{"formula": "rutile (titania)", "case": "Mn-for-Ti substitution (Mn(Ti)), net charge +1, spin quantum number 2, approx. C1 local symmetry", "xc": "r²SCAN on HSE06 geometries", "remark": "a lower, rearranged state exists", "integrated spin density summed over all Mn sites [electrons]": 2.73, "integrated spin density summed over all O sites [electrons]": 1.29, "integrated spin density summed over all Ti sites [electrons]": -0.02}
{"formula": "hydroxylated wurtzite ZnO(0001), with 5.6 bridging OH per nm²", "case": "Sn atom (in ClHOSn; bonded to O and Cl, and to 2 O of the surface) of the adsorbed product of the step O-SnCl3* + H2O → O-SnCl2(OH)* + HCl (earlier: SnCl4 binds at O-H and loses Cl as HCl), coverage 0.92 per nm²", "xc": "PBEsol ΔSCF on r²SCAN+rVV10 geometries", "remark": "not checked against measurements; the slab has an unscreened polarization field; the product may have lower forms; less sure, as electrons probably drifted into a level that the hole pulls down", "shift in Sn 3d5/2 core ionisation energy relative to tin attached to 4 Cl in SnCl4 gas [eV]": -4.92}